Relaxed structures from a DFT study of Sb on Zn's site in MgZnO2 (Pmc21)

They can include metastable forms and reference structures, such as a clean host or a free molecule. Learned potentials proposed many of the starting structures, and made any amorphous part.

A periodic cell (Mg16O32SbZn15, charge +1), relaxed in HSE06 with forces of up to 0.11 eV/Å left:
64
Lattice="-6.5291 5.614 5.1527 -6.5291 5.614 -5.1527 -6.5291 -5.614 5.1527" pbc="T T T"
Mg -6.576 4.595 -2.592
O -8.197 3.731 -1.986
O -4.898 3.782 -2.007
O -9.825 6.527 -1.984
Mg -9.761 0.936 -0.099
Zn -11.427 3.814 -0.082
Mg -6.529 0.973 -0.002
Mg -3.267 0.973 -0.001
Zn -8.178 3.74 -0.007
Zn -4.898 3.742 -0.018
Mg -9.809 6.587 -0.017
Zn -11.427 9.363 0.01
O -11.426 1.877 0.479
O -8.183 1.855 0.581
O -4.898 1.868 0.581
O -13.048 4.707 0.591
O -9.806 4.708 0.591
O -6.538 4.656 0.608
O -11.428 7.488 0.598
O -13.062 10.331 0.591
Mg -9.751 -1.017 2.561
Mg -6.535 -0.947 2.557
Mg -3.262 -0.947 2.558
Sb -11.431 1.825 2.613
Zn -14.774 1.882 2.556
Zn -8.082 1.884 2.555
Zn -4.899 1.877 2.561
Mg -6.521 4.623 2.568
Mg -13.098 4.727 2.557
Mg -9.756 4.727 2.557
Zn -14.686 7.489 2.566
Zn -11.427 7.498 2.577
O -4.899 -1.87 3.102
O -16.33 6.515 3.094
O -8.13 -1.881 3.167
O -9.649 0.853 3.246
O -6.503 0.913 3.169
O -4.898 3.743 3.18
O -14.68 3.752 3.153
O -11.426 3.828 3.162
O -8.174 3.753 3.153
O -13.062 6.563 3.184
O -9.792 6.564 3.185
O -13.214 0.847 3.252
Mg -6.563 -4.677 5.055
Zn -8.147 -1.873 5.146
Mg -6.517 0.972 5.136
Zn -14.692 3.746 5.14
Zn -8.163 3.746 5.141
Mg -13.116 0.918 5.245
Mg -9.74 0.919 5.242
Zn -11.427 3.786 5.215
O -11.428 1.853 5.642
O -8.142 -3.759 5.734
O -14.722 1.879 5.746
O -8.134 1.878 5.744
O -16.321 4.718 5.745
O -13.069 4.708 5.738
O -9.786 4.708 5.739
O -9.787 -0.957 5.759
Mg -9.805 -0.992 7.719
Zn -14.698 1.877 7.72
Zn -11.427 1.868 7.676
O -13.054 0.902 8.248

A periodic cell (Mg16O32SbZn15, charge +3), relaxed in DD-RSH-CAM with forces of up to 0.32 eV/Å left:
64
Lattice="-6.5291 5.614 5.1527 -6.5291 5.614 -5.1527 -6.5291 -5.614 5.1527" pbc="T T T"
Mg -6.54 4.536 -2.613
Mg -9.782 4.676 -2.548
O -8.172 3.755 -1.972
O -4.896 3.773 -1.957
O -9.796 6.527 -1.937
Mg -6.514 0.958 0.007
Mg -3.278 0.958 0.007
Zn -8.146 3.742 0.004
Zn -4.896 3.728 0.04
Zn -11.425 3.89 0.049
Mg -13.052 6.591 0.025
Mg -9.799 6.591 0.025
Zn -11.426 9.33 -0.007
Mg -13.126 0.897 0.082
Mg -9.725 0.898 0.085
O -4.896 1.85 0.611
O -8.145 1.863 0.599
O -13.077 4.705 0.605
O -9.774 4.705 0.605
O -6.525 4.701 0.639
O -11.425 7.47 0.623
O -13.061 10.277 0.61
O -11.428 1.833 0.91
Mg -9.78 -1.081 2.538
Zn -14.853 1.94 2.533
Zn -7.996 1.94 2.532
Mg -13.142 4.747 2.539
Mg -9.71 4.744 2.539
Mg -6.54 -0.937 2.605
Zn -4.896 1.865 2.592
Mg -16.338 4.663 2.615
Mg -6.512 4.663 2.614
Zn -14.693 7.492 2.61
Zn -11.425 7.487 2.602
Sb -11.416 1.865 2.867
O -11.427 3.743 3.03
O -13.042 0.911 3.071
O -9.801 0.905 3.071
O -8.148 -1.861 3.181
O -4.896 -1.866 3.208
O -6.524 0.913 3.215
O -4.896 3.746 3.173
O -14.675 3.758 3.176
O -8.175 3.758 3.176
O -13.063 6.548 3.2
O -9.787 6.546 3.199
O -16.34 6.542 3.254
O -11.427 1.87 4.901
Zn -8.175 -1.871 5.156
Mg -13.151 0.881 5.156
Mg -9.7 0.882 5.156
Zn -14.683 3.732 5.167
Zn -8.168 3.731 5.167
Zn -11.425 3.861 5.229
O -8.176 -3.751 5.752
O -9.796 -0.912 5.792
O -14.67 1.854 5.764
O -8.18 1.854 5.765
O -16.318 4.663 5.761
O -13.05 4.687 5.774
O -9.8 4.687 5.774
Zn -14.686 1.877 7.762
Zn -11.425 1.875 8.13
O -13.038 0.928 8.405

A periodic cell (Mg16O32SbZn15, charge +2, net moment 1 μB), relaxed in DD-RSH-CAM with forces of up to 0.28 eV/Å left:
64
Lattice="-6.5291 5.614 5.1527 -6.5291 5.614 -5.1527 -6.5291 -5.614 5.1527" pbc="T T T"
Mg -6.55 4.571 -2.611
O -8.178 3.754 -1.998
O -4.899 3.769 -2.001
O -9.802 6.522 -1.973
Mg -9.739 0.908 -0.07
Zn -11.428 3.849 -0.074
Mg -6.524 0.962 -0.01
Mg -3.273 0.962 -0.009
Zn -8.166 3.742 -0.016
Zn -4.899 3.735 -0.005
Mg -9.805 6.577 -0.007
Zn -11.427 9.346 -0.014
O -8.178 1.852 0.575
O -4.899 1.857 0.581
O -13.053 4.695 0.593
O -9.802 4.694 0.593
O -6.539 4.677 0.602
O -11.427 7.474 0.586
O -13.059 10.316 0.594
O -11.427 1.847 0.669
Mg -9.776 -1.044 2.541
Zn -14.808 1.911 2.533
Zn -8.047 1.911 2.533
Mg -13.132 4.742 2.542
Mg -9.723 4.743 2.542
Mg -6.537 -0.945 2.561
Mg -3.259 -0.945 2.561
Sb -11.431 1.855 2.64
Zn -4.898 1.865 2.564
Mg -6.514 4.648 2.567
Zn -14.692 7.494 2.564
Zn -11.428 7.487 2.568
O -4.898 -1.876 3.123
O -14.688 3.756 3.147
O -11.428 3.778 3.12
O -8.168 3.756 3.147
O -16.34 6.533 3.136
O -8.148 -1.861 3.154
O -13.076 0.905 3.176
O -9.778 0.904 3.176
O -6.524 0.908 3.18
O -4.898 3.743 3.157
O -13.066 6.556 3.18
O -9.789 6.557 3.181
Mg -6.587 -4.706 5.084
Zn -8.159 -1.872 5.137
Mg -6.521 0.963 5.145
Zn -14.693 3.741 5.141
Zn -8.162 3.741 5.141
Mg -13.099 0.919 5.241
Mg -9.756 0.919 5.241
Zn -11.428 3.792 5.265
O -11.427 1.858 5.63
O -8.149 -3.761 5.728
O -14.702 1.862 5.729
O -8.153 1.862 5.728
O -16.325 4.702 5.747
O -13.066 4.703 5.742
O -9.789 4.702 5.741
O -9.788 -0.938 5.754
Mg -9.812 -0.966 7.719
Zn -14.691 1.88 7.717
Zn -11.428 1.864 7.679
O -13.044 0.918 8.29

A periodic cell (Mg16O32SbZn15, charge +1), relaxed in DD-RSH-CAM:
64
Lattice="-6.5291 5.614 5.1527 -6.5291 5.614 -5.1527 -6.5291 -5.614 5.1527" pbc="T T T"
Mg -6.572 4.603 -2.589
O -8.193 3.739 -1.992
O -4.898 3.781 -2.007
O -9.824 6.527 -1.976
Mg -9.755 0.925 -0.091
Zn -11.427 3.816 -0.086
Mg -6.528 0.963 -0.006
Mg -3.268 0.963 -0.005
Zn -8.175 3.741 -0.008
Zn -4.898 3.742 -0.013
Mg -9.809 6.578 -0.013
Zn -11.427 9.363 0.005
O -11.425 1.874 0.478
O -8.177 1.851 0.576
O -4.898 1.861 0.576
O -13.049 4.704 0.594
O -9.805 4.704 0.593
O -6.538 4.662 0.612
O -11.428 7.483 0.59
O -13.062 10.327 0.599
Mg -9.756 -1.009 2.563
Mg -6.534 -0.941 2.557
Mg -3.262 -0.941 2.558
Sb -11.432 1.822 2.597
Zn -14.778 1.881 2.556
Zn -8.078 1.883 2.555
Zn -4.899 1.875 2.562
Mg -6.521 4.639 2.568
Mg -13.102 4.731 2.554
Mg -9.751 4.732 2.554
Zn -14.686 7.49 2.564
Zn -11.427 7.496 2.573
O -4.899 -1.864 3.098
O -14.684 3.756 3.148
O -8.17 3.757 3.149
O -16.327 6.521 3.111
O -8.135 -1.872 3.161
O -13.199 0.858 3.247
O -9.666 0.867 3.241
O -6.504 0.913 3.176
O -4.898 3.75 3.169
O -11.425 3.818 3.157
O -13.062 6.559 3.185
O -9.793 6.56 3.185
Mg -6.568 -4.688 5.063
Zn -8.15 -1.873 5.146
Mg -6.517 0.964 5.14
Zn -14.693 3.745 5.141
Zn -8.162 3.745 5.141
Mg -13.113 0.914 5.239
Mg -9.744 0.916 5.236
Zn -11.427 3.785 5.222
O -11.428 1.85 5.649
O -8.147 -3.762 5.729
O -14.718 1.871 5.74
O -8.138 1.87 5.738
O -13.068 4.705 5.743
O -9.786 4.705 5.744
O -9.788 -0.95 5.762
O -16.321 4.713 5.751
Mg -9.804 -0.975 7.719
Zn -14.698 1.878 7.719
Zn -11.427 1.866 7.685
O -13.057 0.909 8.264

A periodic cell (Mg16O32SbZn15, charge +3), relaxed in r2SCAN with forces of up to 0.37 eV/Å left:
64
Lattice="-6.5291 5.614 5.1527 -6.5291 5.614 -5.1527 -6.5291 -5.614 5.1527" pbc="T T T"
Mg -6.544 4.527 -2.611
Mg -9.781 4.667 -2.551
O -8.178 3.744 -1.966
O -4.896 3.773 -1.946
O -9.802 6.519 -1.936
Mg -6.518 0.968 0.009
Mg -3.273 0.967 0.008
Zn -8.149 3.742 0.005
Zn -4.895 3.73 0.045
Zn -11.425 3.888 0.033
Mg -13.049 6.6 0.027
Mg -9.802 6.599 0.027
Zn -11.426 9.334 -0.003
Mg -13.11 0.916 0.066
Mg -9.742 0.917 0.07
O -8.152 1.867 0.6
O -4.895 1.853 0.614
O -13.076 4.706 0.599
O -9.776 4.705 0.6
O -6.527 4.69 0.644
O -11.425 7.479 0.631
O -13.057 10.288 0.603
O -11.429 1.846 0.874
Mg -9.775 -1.09 2.539
Zn -14.865 1.938 2.533
Zn -7.985 1.939 2.533
Mg -13.133 4.745 2.543
Mg -9.719 4.739 2.544
Mg -6.541 -0.947 2.601
Zn -4.896 1.864 2.589
Mg -16.333 4.646 2.617
Mg -6.515 4.645 2.617
Zn -14.691 7.489 2.604
Zn -11.424 7.493 2.605
Sb -11.413 1.86 2.865
O -13.076 0.891 3.087
O -9.763 0.882 3.086
O -11.43 3.778 3.053
O -8.142 -1.872 3.185
O -4.896 -1.871 3.191
O -6.518 0.905 3.216
O -4.895 3.736 3.18
O -14.666 3.75 3.181
O -8.181 3.751 3.181
O -16.34 6.536 3.231
O -13.061 6.554 3.2
O -9.788 6.551 3.199
O -11.429 1.87 4.941
Zn -8.174 -1.871 5.156
Mg -13.154 0.883 5.175
Mg -9.698 0.886 5.171
Zn -14.689 3.739 5.165
Zn -8.162 3.739 5.164
Zn -11.425 3.86 5.253
O -8.168 -3.747 5.753
O -9.794 -0.922 5.797
O -14.68 1.866 5.768
O -8.171 1.866 5.769
O -16.323 4.673 5.753
O -13.058 4.693 5.772
O -9.793 4.693 5.772
Zn -14.689 1.873 7.756
Zn -11.424 1.871 8.084
O -13.038 0.921 8.38
